Computed values

[r2SCAN+rVV10] Ba5Sb4 (Cmce): formation energy = -1.32 eV/atom
[DFT-r2SCAN] Cu1 Li1 O4 Pd1 (Imma, No. 74): formation energy = -0.97 eV/atom
[DFT-r2SCAN] K2 Li2 O4 Pb1 (C2/m, No. 12): formation energy = -1.60 eV/atom
[DFT-r2SCAN] Sn1 Ta1 Ti2 (Cmcm, No. 63): formation energy = -0.30 eV/atom
[DFT-r2SCAN] Pt3 Ru3 Ta2 (Pmmm, No. 47): formation energy = -0.60 eV/atom
[DFT-r2SCAN] MgPt2 (C2/m): formation energy = -0.69 eV/atom
[r2SCAN+U] Cu3Zn3Te2O12 (I213): formation energy = -1.24 eV/atom
[r2SCAN+rVV10] C14H20O3S (C2, No. 5): formation energy = -0.20 eV/atom
[r2SCAN+U] F6 Hg1 Ni1 Sr1 (P-31c, No. 163): formation energy = -2.68 eV/atom
[DFT-r2SCAN] Ca1 Cl4 Zn1 (I41/a, No. 88): formation energy = -2.05 eV/atom
[r2SCAN+U] Rb2CuCl2F2 (I4/mmm): formation energy = -2.05 eV/atom
[DFT-r2SCAN] Sr3In4Sn2 (C2/m): formation energy = -0.60 eV/atom